Crystal & Symmetry & System & Theory & Remark & Result \\
\hline
Ta3W2Mo3 & Imm2, orthorhombic & biaxially strained by +1% in the (010) plane & AM05 & - & density of states within about 0.2 eV of the Fermi level 0.533 states/eV per atom \\
Pd2Au2In3Sn & Pmm2, orthorhombic & - & DFT (PBEsol) & - & density of states within about 0.2 eV of the Fermi level 0.331 states/eV per atom \\
HfFe4Pd & F-43m, cubic & - & optB88-vdW & - & density of states within about 0.2 eV of the Fermi level 0.931 states/eV per atom; spin polarisation near the Fermi level -29.32 %; largest spin moment on one atom 2.132 μB \\
MnFe5PtPd & Amm2, orthorhombic & - & WC & - & density of states within about 0.2 eV of the Fermi level 0.893 states/eV per atom; spin polarisation near the Fermi level -29.54 %; largest spin moment on one atom 3.079 μB \\
Sr3PtIn3Sn2 & P-62m, hexagonal & -0.5% [0001] uniaxial strain & mBEEF & - & density of states within about 0.2 eV of the Fermi level 0.369 states/eV per atom \\
Zr2CdAl & P4/mmm, tetragonal & keeping the Zr2ZnAl lattice & DFT-LDA & - & density of states within about 0.2 eV of the Fermi level 0.775 states/eV per atom; mean Fermi velocity 3.635 10⁵ m/s \\
CaIrGaSn & Cmc21, orthorhombic & under 2 GPa pressure & r2SCAN meta-GGA & - & density of states within about 0.2 eV of the Fermi level 0.448 states/eV per atom \\
Nb4Ta3Mo2 & P-3m1, trigonal & - & LDA (VWN) & doubtful & density of states within about 0.2 eV of the Fermi level 1.020 states/eV per atom \\
Zr2GePTe2 & P-4m2, tetragonal & keeping the Zr2GeAsTe2 lattice & rSCAN & - & density of states within about 0.2 eV of the Fermi level 0.301 states/eV per atom \\
Hf3Ti3CN2 & P31m, trigonal & - & DFT (PBEsol) & - & density of states within about 0.2 eV of the Fermi level 1.023 states/eV per atom \\
BaMgAgGa & R3m, rhombohedral & +2.4% [0001] uniaxial strain & DFT (PBEsol) & - & density of states within about 0.2 eV of the Fermi level 0.637 states/eV per atom; mean Fermi velocity 3.657 10⁵ m/s; uniaxial stress, positive in tension 1.072 GPa \\
Ba2Ag2Zn4GaPb & C2, monoclinic & -0.8% [010] uniaxial strain & WC & - & density of states within about 0.2 eV of the Fermi level 0.459 states/eV per atom \\
Bi2RuNiO6 & P4/mmm, tetragonal & - & mTASK & - & density of states within about 0.2 eV of the Fermi level 0.246 states/eV per atom; spin polarisation near the Fermi level -62.69 %; largest spin moment on one atom 1.659 μB \\
Ni3AgCuGa3 & Pmm2, orthorhombic & biaxially strained by -0.75% in the (100) plane & SG4 & - & density of states within about 0.2 eV of the Fermi level 0.488 states/eV per atom \\
MoRu2Ni & P4/mmm, tetragonal & -0.8% [100] uniaxial strain & AM05 & - & density of states within about 0.2 eV of the Fermi level 0.688 states/eV per atom; mean Fermi velocity 4.483 10⁵ m/s; energy relative to the unstrained cell 0.911 meV/atom; uniaxial stress, positive in tension -2.685 GPa \\
Sr2RuS4 & I4/mmm, tetragonal & under 1 GPa pressure & DFT (PBEsol) & - & density of states within about 0.2 eV of the Fermi level 0.658 states/eV per atom \\
Sc5RuPd4 & P4/mmm, tetragonal & - & r2SCAN meta-GGA & - & density of states within about 0.2 eV of the Fermi level 0.483 states/eV per atom; shear modulus (Hill average) 49.05 GPa; Young's modulus (Hill average) 130.3 GPa; elastic constant C11 201.4 GPa; elastic constant C12 87.50 GPa; elastic constant C13 93.61 GPa \\
Co2Ga2Ge & P-3m1, trigonal & biaxially strained by +2% in the (0001) plane & r2SCAN meta-GGA & - & density of states within about 0.2 eV of the Fermi level 0.684 states/eV per atom; mean in-plane stress, positive in tension 6.242 GPa \\
TiRu7 & Fm-3m, cubic & keeping the TiCo7 lattice & r2SCAN-L & - & density of states within about 0.2 eV of the Fermi level 0.812 states/eV per atom \\
FeCo2Ge & P4/mmm, tetragonal & - & r2SCAN meta-GGA & - & density of states within about 0.2 eV of the Fermi level 0.285 states/eV per atom; mean Fermi velocity 5.577 10⁵ m/s; spin polarisation near the Fermi level 16.11 %; largest spin moment on one atom 3.029 μB \\
Pd5Cu4 & I4/mmm & +2% biaxial strain in the (100) plane, other dimensions held & DFT (PBEsol) & - & density of states within about 0.2 eV of the Fermi level 0.829 states/eV per atom; energy relative to the unstrained cell 12.95 meV/atom; mean in-plane stress, positive in tension 7.399 GPa \\
moncheite (platinum ditelluride) & - & - & rev-vdW-DF2 & - & density of states within about 0.2 eV of the Fermi level 0.432 states/eV per atom; mean Fermi velocity 5.668 10⁵ m/s \\
ZrFeRh4 & F-43m, cubic & - & r2SCAN meta-GGA & - & density of states within about 0.2 eV of the Fermi level 1.030 states/eV per atom; spin polarisation near the Fermi level -43.51 %; largest spin moment on one atom 3.478 μB \\
Sc2FeRu3C2P2 & Cm & -1.6% biaxial strain in the (100) plane & vdW-DF2 & - & density of states within about 0.2 eV of the Fermi level 0.426 states/eV per atom \\
W3Mo2N5 & Cm & +0.5% biaxial strain in the (001) plane & r2SCAN meta-GGA & - & density of states within about 0.2 eV of the Fermi level 0.517 states/eV per atom; energy relative to the unstrained cell 0.917 meV/atom; mean in-plane stress, positive in tension 3.141 GPa \\
MnFe2CoNi & Fmm2, orthorhombic & +2% [010] uniaxial strain & HSE06 hybrid DFT & - & density of states within about 0.2 eV of the Fermi level 0.365 states/eV per atom; spin polarisation near the Fermi level -43.28 %; largest spin moment on one atom 3.546 μB \\
AuCuZn2 & Pmmn, orthorhombic & biaxially strained by -2.4% in the (001) plane & vdW-DF3-opt1 & - & density of states within about 0.2 eV of the Fermi level 0.270 states/eV per atom \\
Ca2Au4Zn3Ga & P-4m2, tetragonal & -4.5% [110] uniaxial strain & MS-B86bl & - & density of states within about 0.2 eV of the Fermi level 0.390 states/eV per atom \\
Ni5AgSn2 & R3m, rhombohedral & under 2 GPa pressure & r2SCAN meta-GGA & - & density of states within about 0.2 eV of the Fermi level 0.634 states/eV per atom \\
Mg2HfPO6 & R3, rhombohedral & - & r2SCAN meta-GGA & doubtful: the average over energy may be far from the value at the Fermi level itself, and can even change the other way & density of states within about 0.2 eV of the Fermi level 0.485 states/eV per atom \\
RuAgCo & Pmm2, orthorhombic & keeping the RuIrCo lattice & r2SCAN meta-GGA & - & density of states within about 0.2 eV of the Fermi level 0.783 states/eV per atom; spin polarisation near the Fermi level -45.17 %; largest spin moment on one atom 2.037 μB \\
MnFe & P-6m2, hexagonal & P-6m2-ordered, unlike-pair fraction 64% & EV93 & - & density of states within about 0.2 eV of the Fermi level 0.621 states/eV per atom; spin polarisation near the Fermi level -23.70 %; largest spin moment on one atom 3.540 μB \\